{"compound": "Au5Zn2Al2", "space_group": "C2/m", "system": "(001) surface, 10.4 Å film", "method": "hybrid DFT (HSE06)", "remark": "doubtful: it includes the strain energy of another functional's geometry", "γ_surf [J m⁻²]": 0.65}
{"compound": "Ti2AgCu3", "space_group": "P3m1", "system": "(11-20) surface, 8.1 Å film", "method": "MACE-MPA-0 (machine-learned potential)", "γ_surf [J m⁻²]": 1.12}
{"compound": "RbPbTlBr6", "space_group": "P312", "system": "(11-20) surface, 11.3 Å film", "method": "PET-OMAD-S (machine-learned potential)", "γ_surf [J m⁻²]": 0.09}
{"compound": "ScRu4Sn3", "space_group": "I4/mmm, no. 139", "system": "(100)-oriented surface, t_film = 6.7 Å", "method": "DFT (PBEsol)", "γ_surf [J m⁻²]": 1.77}
{"compound": "Ti2Rh", "space_group": "Cmcm, no. 63", "system": "(001)-oriented surface, t_film = 8.7 Å", "method": "DFT (r2SCAN)", "γ_surf [J m⁻²]": 2.05}
{"compound": "NbAu4", "space_group": "I4/m, no. 87", "system": "(101)-oriented surface, t_film = 10.5 Å", "method": "r²SCAN+D3(BJ)+SOC", "remark": "doubtful: it includes the strain energy of another functional's geometry", "γ_surf [J m⁻²]": 1.86}
{"compound": "ScTi3In3", "space_group": "P63/m, no. 176", "system": "(0001)-oriented surface, t_film = 4.7 Å", "method": "DFT (r2SCAN)", "γ_surf [J m⁻²]": 1.24}
{"compound": "SrCuIn3", "space_group": "I4mm, no. 107", "system": "(100)-oriented surface, t_film = 6.7 Å", "method": "r²SCAN+SOC", "remark": "doubtful: it includes the strain energy of another functional's geometry", "γ_surf [J m⁻²]": 0.78}
{"compound": "ScPdCu", "space_group": "Cmcm, no. 63", "system": "(100)-oriented surface, t_film = 8.5 Å", "method": "MACE-MPA-0 (machine-learned potential)", "γ_surf [J m⁻²]": 1.29}
{"compound": "RuP3", "space_group": "P-1, no. 2", "system": "(001)-oriented surface, t_film = 3.6 Å", "method": "hybrid DFT (HSE06)", "remark": "doubtful: it includes the strain energy of another functional's geometry", "γ_surf [J m⁻²]": 1.62}
{"compound": "TiNiAl6", "space_group": "C2/m", "system": "(010) surface, 5.9 Å film", "method": "DFT (r2SCAN)", "remark": "doubtful: it includes the strain energy of another functional's geometry", "γ_surf [J m⁻²]": 1.49}
{"compound": "LaAu2Ag2", "space_group": "I4/mmm, no. 139", "system": "(100)-oriented surface, t_film = 4.0 Å", "method": "DFT (r2SCAN)", "γ_surf [J m⁻²]": 1.09}
{"compound": "PbSnTe2", "space_group": "R3m", "system": "(11-20) surface, 4.4 Å film", "method": "MS2", "remark": "doubtful: it includes the strain energy of another functional's geometry", "γ_surf [J m⁻²]": 0.29}
{"compound": "Sr2PtZn", "space_group": "P21/m, no. 11", "system": "(100)-oriented surface, t_film = 17.3 Å", "method": "N12", "remark": "doubtful: it includes the strain energy of another functional's geometry", "γ_surf [J m⁻²]": 0.51}
{"compound": "VNi3", "space_group": "Pmmn", "system": "(100) surface, 8.1 Å film", "method": "LDA (VWN)", "remark": "doubtful: it includes the strain energy of another functional's geometry", "γ_surf [J m⁻²]": 2.72}
{"compound": "V2O3", "space_group": "C2/m", "system": "(001) surface, 12.9 Å film", "method": "DFT (r2SCAN)", "remark": "doubtful: the cells may be in different spin or electronic states, so their differences needn't come from the stated change", "γ_surf [J m⁻²]": 0.00}
{"compound": "TaIr", "space_group": "P4/mmm, no. 123", "system": "(110)-oriented surface, t_film = 10.1 Å", "method": "hybrid DFT (HSE06)", "remark": "doubtful: it includes the strain energy of another functional's geometry", "γ_surf [J m⁻²]": 3.35}
{"compound": "Ti2NbB4", "space_group": "Immm, no. 71", "system": "(010)-oriented surface, t_film = 8.1 Å", "method": "HSE12+SOC", "remark": "doubtful: it includes the strain energy of another functional's geometry", "γ_surf [J m⁻²]": 4.14}
{"compound": "MgIn2Po4", "space_group": "I-42m", "system": "(101) surface, 11.4 Å film", "method": "HISS", "remark": "doubtful: it includes the strain energy of another functional's geometry", "γ_surf [J m⁻²]": 0.33}
{"compound": "LaAu2GaSn", "space_group": "P4/nmm", "system": "(100) surface, 9.1 Å film", "method": "MACE-MPA-0 (machine-learned potential)", "γ_surf [J m⁻²]": 0.76}
{"compound": "Ta4Mo", "space_group": "R-3m, no. 166", "system": "(0001)-oriented surface, t_film = 9.4 Å", "method": "MS0", "γ_surf [J m⁻²]": 3.40}
{"compound": "SrNi4In2", "space_group": "I4/mcm", "system": "(101) surface, 5.5 Å film", "method": "r²SCAN+rVV10", "remark": "doubtful: it includes the strain energy of another functional's geometry", "γ_surf [J m⁻²]": 1.34}
{"compound": "Pd3Au", "space_group": "I4/mmm, no. 139", "system": "(100)-oriented surface, t_film = 3.9 Å", "method": "hybrid DFT (HSE06)", "remark": "doubtful: it includes the strain energy of another functional's geometry", "γ_surf [J m⁻²]": 1.39}
{"compound": "La2Zn6Ge3", "space_group": "P-62m, no. 189", "system": "(10-10)-oriented surface, t_film = 19.7 Å", "method": "hybrid DFT (HSE06)", "remark": "doubtful: it includes the strain energy of another functional's geometry", "γ_surf [J m⁻²]": 1.12}
{"compound": "Na3GaI4", "space_group": "I4/mmm, no. 139", "system": "(100)-oriented surface, t_film = 6.4 Å", "method": "hybrid DFT (HSE06)", "γ_surf [J m⁻²]": 0.08}
{"compound": "Zr2NbBi", "space_group": "P4/mmm", "system": "(110) surface, 12.9 Å film", "method": "MACE-MPA-0 (machine-learned potential)", "γ_surf [J m⁻²]": 1.15}
{"compound": "LaRhNiSi2", "space_group": "P4/nmm, no. 129", "system": "(100)-oriented surface, t_film = 8.2 Å", "method": "hybrid DFT (HSE06)", "remark": "doubtful: it includes the strain energy of another functional's geometry", "γ_surf [J m⁻²]": 1.71}
{"compound": "GaAlSSe2", "space_group": "Cc, no. 9", "system": "(010)-oriented surface, t_film = 23.0 Å", "method": "DFT (PBEsol)", "γ_surf [J m⁻²]": 0.38}
{"compound": "Mn2Fe3Co2", "space_group": "C2/m, no. 12", "system": "(110)-oriented surface, t_film = 7.6 Å", "method": "MACE-MPA-0 (machine-learned potential)", "γ_surf [J m⁻²]": 2.50}
{"compound": "V2NbTa2C5", "space_group": "I4/mmm, no. 139", "system": "(110)-oriented surface, t_film = 4.3 Å", "method": "DFT (r2SCAN)", "γ_surf [J m⁻²]": 1.63}
{"compound": "Pt3GeBi5", "space_group": "P31m, no. 157", "system": "(10-10)-oriented surface, t_film = 22.7 Å", "method": "hybrid DFT (HSE06)", "remark": "doubtful: it includes the strain energy of another functional's geometry", "γ_surf [J m⁻²]": 0.64}
{"compound": "SrSn2Se3", "space_group": "P-3m1", "system": "(10-10) surface, 14.8 Å film", "method": "DFT (PBEsol)", "γ_surf [J m⁻²]": 0.47}